| compound | case | method | remark | shortest nonbonded distance from C of the adsorbed species to Cl of the substrate surface [Å] | largest change in C–F bond distance upon adsorption [Å] |
|---|---|---|---|---|---|
| CF$_2$ at the mono-Cl-terminated Si(111) surface, one Cl per topmost Si | associative (non-dissociative) adsorption at 0.87 nm⁻² | r2SCAN+rVV10 | at best metastable, as a reacted form is lower in r2SCAN+rVV10 | 3.21 | 0.000 |